Calculated properties

[GGA-PBEsol] tetragonal TiCoCu (I4mm, #107), pressure: 5 GPa: calculated energy band gap = 0.0 eV
[r2SCAN+D3(BJ)] orthorhombic SeO₂Cl₂ (Fdd2, #43): calculated energy band gap = 2.8 eV
[MS0] tetragonal ZrRuFeSn (P4₂/mmc, #131): calculated energy band gap = 0.8 eV
[SOGGA] hexagonal Pd₃Ni₁₃ (P-6m2, #187): calculated energy band gap = 0.0 eV
[GLLB-SC] ordered SnSe₀.₇₅Te₀.₂₅, 2D slab, in-plane strain: +0.75%, biaxial: calculated energy band gap = 1.9 eV
[r²SCAN] rhombohedral Rb₂K₂ZnP₂ (R-3m, #166): calculated energy band gap = 1.2 eV
[GGA-PBEsol] orthorhombic Al₂S₃ (Pna2₁, #33): calculated energy band gap = 1.7 eV; vs experiment: Al2S3 (P61): band gap = 4.1 eV
[WC] tetragonal BaGa₂HfO₆ (P4/mmm, #123): calculated energy band gap = 1.9 eV
[MVS] tetragonal CuReO₄ (I4₁cd, #110): calculated energy band gap = 1.7 eV
[r²SCAN] orthorhombic Bi₃InS₆ (Cmc2₁, #36): calculated energy band gap = 1.8 eV
[HSE06] orthorhombic Sr₂CoO₃H (Immm, #71): calculated energy band gap = 0.0 eV
[HSE06] tetragonal Ba₂YAuO₆ (P4/mmm, #123), P4/mmm configuration, 33% heteroatomic pairs: calculated energy band gap = 0.0 eV
[HSE06] ZnSe (Fm-3m), at 4 GPa: calculated energy band gap = 0.0 eV; vs experiment: ZnSe (F-43m): band gap = 2.7 eV (p-type)
[HSE06+D3(BJ)] tetragonal Zr₃Se₂ (I4/mmm, #139), pressure: 1.5 GPa: calculated energy band gap = 0.0 eV
[HSE06] Sr4CuAuAs2 (P4/mmm), P4/mmm order with 33% unlike pairs: calculated energy band gap = 0.0 eV
[HSE12s] tetragonal WSiO₄ (I4₁md, #109), chemically ordered, I41md: calculated energy band gap = 2.1 eV
[r2SCAN-L] trigonal Cu₇Si₂ (P-3m1, #164): calculated energy band gap = 0.0 eV
[GGA-PBEsol] Sr2Zn3Al (P-6m2), -2% biaxial strain in the (11-20) plane: calculated energy band gap = 0.0 eV
[HSE06] tetragonal ScTiHf₂Pd₁₂ (I4/mmm, #139): calculated energy band gap = 0.0 eV
[HSE06] orthorhombic Ag₂SiSeTe₂ (Cmc2₁, #36), ε_biax = +1.6% in the (100) plane, all other strains zero: calculated energy band gap = 0.9 eV
[r2SCAN+rVV10] trigonal HgMn₃Se₃Te (P3m1, #156), spin-polarized, FM: calculated energy band gap = 0.5 eV
[GGA-PBEsol] BeCo2Si (P4/mmm): calculated energy band gap = 0.0 eV
[HSE06] orthorhombic RuCo₂IrRh₂Al₆ (Fmm2, #42): calculated energy band gap = 0.0 eV
[r²SCAN] hexagonal InBi (P-6m2, #187), +2% uniaxial strain parallel to [0001]: calculated energy band gap = 0.0 eV